Crystal; Case; Theory; Remark; Adsorbed-product state energy with respect to the isolated reactants [eV]
bare Cu(111); "reaction [C2H3O2]* + Zr(NMe2)4 → NMe2* + [C2H3O2]Zr(NMe2)3* (Zr(NMe2)4 = tetrakis(dimethylamido)zirconium) at a full inhibitor layer of acetic acid (bound by AcOH → C2H3O2* + ½ H2; 6.7 per nm²), less one molecule per cell,, 1.48 nm² cell"; r2SCAN+rVV10; not checked against measurements; -1.14